Task: estimate the HSE06 result for InSc2LuYN5 (space group #5).
Answer: average distance from Y to its 6 nearest neighbors 2.373 angstrom and average distance from Lu to its 6 nearest neighbors 2.344 angstrom

Q: What does r2SCAN give for BiScY3Te3 (space group #38)?
A: The average distance from Y to its 6 nearest neighbors is 3.089 angstrom.

Q: What does r2SCAN give for Bi4Y4LaSb (space group #71)?
A: The average distance from Y to its 6 nearest neighbors is 3.173 angstrom.

Q: What does HSE06 give for W2LuYN6 (space group #15)?
A: The average distance from Y to its 6 nearest neighbors is 2.372 angstrom and the average distance from Lu to its 6 nearest neighbors is 2.374 angstrom.

Task: estimate the r2SCAN result for Cu4Ga3YO8 (space group #12).
Answer: average distance from Y to its 6 nearest neighbors 2.204 angstrom and average distance from Ga to its 6 nearest neighbors 2.030 angstrom